First-principles data

Crystal & Case & Theory & Remark & Log10 of the zero-point-corrected reverse rate per second (at 125 °C) & Log10 of the zero-point-corrected reverse rate per second (at 400 °C) \\
\hline
Si dangling bond back-bonded to two N and one O near the Si$_{4}$O$_{5}$N$_{2}$/Si(001) interface & 1.9 Å into the amorphous Si4O5N2 from interface 1, total charge 0, reaction: Si-H + H2S → Si-SH + H2 & r2SCAN + transition-state theory with a kT/h prefactor & one path at one site in one model; an end point may not be fully relaxed; the products have a lower arrangement; not checked against measurements & -12.6 & -2.0 \\
a Si dangling bond (backed by two O and one Si) near the interface of SiO2 on Si(110) & 1.4 Å into the amorphous SiO2 from interface 1, total charge 0, reaction: Si• + NH3 → Si-NH2 + H & r2SCAN+rVV10 + transition-state theory with a kT/h prefactor & one path at one site in one model; the bonds that change differ from those named; the released atom ends up bonded, not free; only one step of a longer route, starting from an intermediate; not checked against measurements & 6.5 & 9.3 \\